Computed values

compound  symmetry  case  functional  remark  electron affinity [eV]  lab value
lonsdaleite (C)  -  (0001) surface, 10.4 Å thick hydrogen-passivated film  DFT (PBEsol)  -  0.77  -
ZnS  -  (110) film, approx. thickness 10 Å, Te instead of the outermost S  SCAN  -  3.20  -
orthorhombic Ge$_2$N$_2$O  Cmc2$_1$  (010) surface, film thickness 5.8 Å  DFT (LDA)  -  4.87  -
monoclinic ordered Ge$_{0.5}$Si$_{0.5}$O$_2$  P2$_1$  (001) surface, film thickness 14.1 Å  PW91  -  5.31  -
3R-MoS2  R3m  sheet, 1 layer  r2SCAN+D3(BJ)  -  4.33  MoS2 (P63/mmc): electron affinity 4 eV
monoclinic AuAsP$_2$Se$_7$  C2  sheet, 1L  PBE+D3(BJ)  doubtful  4.19  -
scheelite SrWO4  I41/a  (001) surface, 5.9 Å film  HSE06@PBE  -  1.82  -
monoclinic ordered Sn$_{0.5}$Si$_{0.5}$O$_2$  P2$_1$/c  (010) surface, film thickness 6.8 Å  HSE06@PBE  -  5.50  -
orthorhombic SrMgO$_2$  Pnma  (001) surface, film thickness 16.3 Å  PBE+D3(BJ)  -  2.61  -
2H-WSSe  -  sheet, 1L  DFT (LDA)  doubtful  3.33  -
PtSSe  -  sheet  DFT (PBE)  doubtful  4.78  -
alpha-Li$_2$O  -  (111) surface, film thickness 8.0 Å  HSE06@PBE  -  0.92  -